Computed values

formula, space group, system, functional, average electron effective mass [m₀]
ordered Hg₀.₃₇₅Cd₀.₆₂₅S₀.₈₇₅Se₀.₁₂₅, "P3m1, #156", fixed Hg₃Zn₅S₇Se cell, r2SCAN meta-GGA, 0.11
NaCl, "R3m, #160", ε_biax = +1.5% in the (11-20) plane, r2SCAN meta-GGA, 0.49